## amorphous In-Ga oxide (In:Ga = 1:5), Ga atom (neighbours O at 1.81, 1.82, 1.85 and 1.91 Å; nearest metal Ga at 3.17 Å; 2.41 Å from the defect) at interstitial H (charge +1; as a hydroxyl; nearest metals Ga at 2.3 Å, Ga at 2.4 Å, Ga at 2.5 Å, In at 3.1 Å and In at 3.2 Å)
LAK on r²SCAN geometries results
remark: such values missed their lab check; a learned potential made the glass
⁷¹Ga quadrupole coupling constant (C_Q): 15.0 MHz
quadrupolar asymmetry: 0.24

## the aqueous cleavage of the Si-O bond of Si(OH)3-OSi(OH)3 (a cluster model of SiO2) by HF2⁻, 3 further explicit waters, etchant at 1 mol/L, an alternative to the lowest path found, associative path
PBE0-D3(BJ)/SMD//B3LYP-D4 results
remark: this method missed its lab check
Gibbs free energy barrier at 25 °C (largest rise from the reactants or any preceding minimum): 51.3 kJ/mol

## Ge(100)-(2×1) slab with one OH at the same end of every dimer in a row and one H at the opposite end, surface O atom (bonded to Ge, and to B of the adsorbate; level with the adsorbate-free surface's top heavy atom) beside the adsorbed product of the step O-H* + BCl3 → O-BCl2* + HCl, surface coverage 0.78 nm⁻²
r²SCAN ΔSCF on r²SCAN+rVV10 geometries results
remark: its lab check passed, but had no case like this; the product may have lower forms
binding energy Eb of the oxygen 1s level with respect to the vacuum level of the surface without adsorbates (calibrated to one measured line): 536.39 eV

## gas-phase reaction La(OiPr)3 → La(OiPr)2 + OiPr
r²SCAN-D4//PBE0-D3(BJ) results
remark: not checked against measurements
bond dissociation energy at 298 K (as an enthalpy): 431.4 kJ/mol

## non-crystalline In–Ga–Zn oxide with [In]:[Ga]:[Zn] = 1:3:2, O atom (bonded to 2 Ga and 1 Zn; 2.74 Å from the defect) at interstitial H (charge -1; as H on metal; nearest metals In at 1.8 Å, Zn at 2.0 Å, In at 2.8 Å, Ga at 2.9 Å and Zn at 3.2 Å)
HSE06 on r²SCAN geometries results
remark: such values missed their lab check; a learned potential made the glass; usually not the lowest form at this charge
¹⁷O quadrupolar coupling constant C_Q: -5.22 MHz

## amorphous InGaZnO4 of low density (4.75 g/cm³), O atom (bonded to 2 In and 2 Zn; 2.97 Å from the defect) at an O vacancy (charge +2; the missing O was bonded to 1 In and 3 Zn; nearest metals In at 2.0 Å, Zn at 2.0 Å, Zn at 2.3 Å, Zn at 3.1 Å and Zn at 3.2 Å)
DFT (r2SCAN) results
remark: such values missed their lab check; a learned potential made the glass; the sign means little, as η is near 1
¹⁷O quadrupolar coupling constant C_Q: 2.53 MHz
quadrupolar asymmetry: 0.99

## non-crystalline In–Ga–Zn oxide with [In]:[Ga]:[Zn] = 2:1:1, Zn atom (bonded to 4 O; to 3 O without the defect; 3.13 Å from the defect) at an O vacancy holding two H (charge 0; as two H on metals; the missing O was bonded to 3 In and 1 Zn; nearest metals In at 2.0 Å, In at 2.2 Å, In at 2.3 Å, Zn at 3.1 Å and Ga at 3.6 Å)
LAK on r²SCAN geometries results
remark: such values missed their lab check; a learned potential made the glass; the sign means little, as η is near 1
nuclear quadrupole coupling constant C_Q of ⁶⁷Zn: 19.9 MHz

## AlRu (Pm-3m), under uniaxial tension along [110], all other stress components relaxed
DFT (r2SCAN) results
remark: run without spin, though a magnetic state lies lower at the highest stress; past the first instability in r2SCAN
d(Ru–Al) of the most stretched bond at tensile strain ε = 17.5%: 2.865 Å
d(Ru–Al) of the most stretched bond at tensile strain ε = 20%: 2.910 Å
d(Ru–Al) of the most stretched bond at tensile strain ε = 22.5%: 2.955 Å
d(Ru–Al) of the most stretched bond at tensile strain ε = 25%: 3.000 Å
d(Ru–Al) of the most stretched bond at tensile strain ε = 27.5%: 3.046 Å
d(Ru–Al) of the most stretched bond at tensile strain ε = 30%: 3.091 Å

## N2O adsorption complex on clean Co(0001), associative (non-dissociative) adsorption at 1.19 nm⁻²
r²SCAN+rVV10 results
remark: at best metastable, as a reacted form is lower in r2SCAN+rVV10
adsorption-induced deformation energy of the surface: 0.48 eV
molecular deformation energy on adsorption: 4.27 eV
interaction energy between the deformed adsorbate and the deformed surface: -5.66 eV
change in nonlocal dispersion energy on adsorption: -0.27 eV
change in zero-point energy upon adsorption: -0.04 eV
highest harmonic vibrational frequency of the adsorbate: 1135 cm^-1

## the gas-phase dissociative electron attachment e⁻ + SiCl3(OtBu) → SiCl3 + OtBu⁻
r²SCAN-D4//ωB97X-D3(BJ) results
remark: not checked against measurements
thermochemical threshold Eth(0 K): 3.04 eV

## zinc blende AlN with Cr on 33.3% of the cation sites, stress-free, one quasi-random Al32Cr16N48 cell
HSE06 on r²SCAN+rVV10 geometries results
remark: this method missed its lab check; an electronic state is unsure; a structure has almost no gap, so the k-mesh may be too coarse
calculated energy band gap (counting any defect levels): 0.6 eV

## gas-phase dissociative ionization e⁻ + SnCl(OMe) → SnCl⁺ + OCH3 + 2 e⁻
B2GP-PLYP-D3(BJ)//ωB97X-D3(BJ) results
remark: not checked against measurements
thermochemical threshold Eth(0 K): 10.63 eV

## MoO2Br2* → MoO2Br* + Br* on O-precovered, Si-terminated tetragonal MoSi2(112) (12.1 O/nm²), periodic surface cell of 1.24 square nanometres
optB88-vdW//rev-vdW-DF2 results
remark: the same calculation in rev-vdW-DF2 missed its lab check on clean surfaces' barriers; the layer has a lower arrangement that the search missed; the surface itself rearranges; the layer rearranges into a higher form than its reference, and a lower one may exist; may include a further rebuilding of the surface; it binds differently on the clean surface
coverage-induced shift of the transition-state energy from its clean-surface value, both relative to the gas phase: 3.26 eV

## bare TiN(100), reaction Ru(tmm)(CO)3 → Ru(tmm)(CO)2* + CO* (Ru(tmm)(CO)3 = tricarbonyl(trimethylenemethane)ruthenium) at a full inhibitor layer of butylamine (bound by BuNH2 → C4H10N* + ½ H2; 5.6 per nm²), 1.78 nm² cell, gas at 10 Pa
transition-state theory on r²SCAN+rVV10 results
remark: not checked against measurements; from a constrained structure, not a true saddle; its electronic state is in doubt; with estimated vibrations
log10 of the pre-exponential factor for the reaction from the adsorbed state in s⁻¹ at 250 °C: 11.3
base-10 logarithm of the unimolecular rate constant from the adsorbed state in s⁻¹ at 250 °C: -25.2

## electron-impact dissociative attachment of SiHCl2Br gas forming SiHClBr and Cl⁻
CCSD(T)//ωB97X-D3(BJ) results
remark: not checked against measurements
thermochemical threshold Eth(0 K): 1.15 eV

## Cu at the coincidence interface of Mo(110) with N-terminated TiN(111), one solute atom per 0.98 nm², matched at 14:13 surface cells, rotated by 0.8°, TiN strained by 0.2% and -2.7%
RPBE results
remark: not checked against measurements; an idealized interface, with no sites tried inside the TiN
segregation energy at the preferred site with respect to the substitutional position in bulk Mo (negative = exothermic): -0.32 eV

## a shorted capacitor of tetragonal (P4mm) PbTiO3 (001) between RuO2-ended SrRuO3(001) electrodes, 17 cation planes thick, ending in PbO, cubic perovskite SrRuO3 strained to fit the film, abrupt single-domain model, with Sr in place of all the outermost cations at its top interface
PBEsol on r²SCAN+rVV10 geometries results
remark: not checked against measurements; carriers spilled into the film in r2SCAN+rVV10, so barriers and fields reflect a pinned band edge, not the interface; sensitive to spin; a band edge is near the Fermi level in r2SCAN+rVV10, so carriers may spill into the film; such voltages were far off in lab checks, mostly with the wrong sign
top-minus-bottom electron barrier asymmetry at D = 0, expressed as a voltage: 0.05 V

## gas-phase dissociative electron attachment e⁻ + SiEt(NMe2)2 → Si(NMe2)2 + C2H5⁻
r²SCAN-D4//ωB97X-D3(BJ) results
remark: not checked against measurements
thermochemical threshold Eth(0 K): 2.05 eV

## TiO2 (amorphous), reaction Ti-O + NH3 → Ti-NH2 + H-O of one molecule with one Ti-O bond, one site chosen for a low-lying TS, d(Ti–O) = 1.78 Å, ∠Ti–O–Ti = 131°, 5 O on the attacked Ti, 2 Ti on the leaving O
r²SCAN+rVV10 results
remark: a learned potential made the glass; other bonds change too; the attacked bond doesn't fully break
zero-point energy (ZPE) contribution to the transition state energy, referenced to the isolated molecule and the empty glass: 0.00 eV
ZPE-corrected minus uncorrected reaction energy (both measured from the free gas and the empty glass): 0.10 eV

## amorphous SiO2 with 4.1 OH per nm², reaction Mo(CO)6 → Mo(CO)5* + CO at a full inhibitor layer of butyl(dimethylamino)dimethylsilane (bound by SiMe2(nBu)(NMe2) + H* → SiC6H15* + C2H7N; 2.1 per nm²), less one molecule per cell,, 1.45 nm² cell, gas at 10 Pa
transition-state theory on rev-vdW-DF2//r²SCAN+rVV10 results
remark: not checked against measurements; one patch of a glass that a learned potential made; the slab has a lower form; with estimated vibrations
log10 of the net rate per site in s⁻¹ at 150 °C, ignoring competing reactions: -12.2
log10 of the net rate per site in s⁻¹ at 250 °C, ignoring competing reactions: -9.9
log10 of the net rate per site in s⁻¹ at 350 °C, ignoring competing reactions: -8.3

## NbSi2(10-12)-Si surface carrying an atomic F adlayer, periodic surface cell of 1.53 square nanometres
RPBE//rev-vdW-DF2 results
remark: not checked against measurements; the surface itself rearranges; lies above a mixture of thinner and denser layers in rev-vdW-DF2
mean formation energy per adsorbate at 5.9 per nm², against F2(g): -3.67 eV

## non-crystalline In–Ga–Zn oxide with [In]:[Ga]:[Zn] = 1:3:6, O atom (bonded to 1 In, 1 Ga and 1 Zn; 2.82 Å from the defect) at an O vacancy holding one H (charge -1; as H on metal; the missing O was bonded to 1 In, 1 Ga and 1 Zn; nearest metals Ga at 2.1 Å, Zn at 2.3 Å, Zn at 3.1 Å, In at 3.4 Å and Zn at 3.5 Å)
DFT (r2SCAN) results
remark: such values missed their lab check; a learned potential made the glass; it may ionize in a larger cell; metals trap two of the electrons, and in HSE06 such forms are almost never as stable as charge +1
¹⁷O quadrupolar coupling constant C_Q: 4.27 MHz
quadrupolar asymmetry: 0.82

## monoclinic ZrO2(-111), hydroxylated (4.5 bridging OH per nm²), reaction O-H* + Hf(NMe2)4 → O-Hf(NMe2)3* + HNMe2 (Hf(NMe2)4 = tetrakis(dimethylamido)hafnium) at a full inhibitor layer of acetic acid (bound by AcOH + OH* → C2H3O2* + H2O; 4.5 per nm²), less one molecule per cell,, supercell area 1.33 nm², p_gas = 10 Pa
transition-state theory on r²SCAN+rVV10 results
remark: not checked against measurements; from a constrained structure, not a true saddle; with estimated vibrations
log10 of the net rate per site in s⁻¹ at 150 °C, ignoring competing reactions: 4.0
log10 of the net rate per site in s⁻¹ at 250 °C, ignoring competing reactions: 2.1
log10 of the net rate per site in s⁻¹ at 350 °C, ignoring competing reactions: 0.4

## 1L WSe2 covered by amorphous Al2O3, O atom (bonded to 3 Al at 1.76 to 1.83 Å; 5.9 Å into the amorphous Al2O3 from the interface) in a stack
HSE06 on HSE06+D3(BJ) geometries results
remark: one small model of the interface
ground-state intrinsic atomic orbital charge q_IAO of O: -0.89 e